Computed values

Mn2Al3Ga3 (C222) by DFT (r2SCAN) => theoretical band gap 0.00 eV
Zr4SnS8 (R-3m), Ta substituting for Zr (site 1 of 2), 1 in 8 by HSEsol => density of states within about 0.4 eV of the Fermi level 0.304 states/eV per atom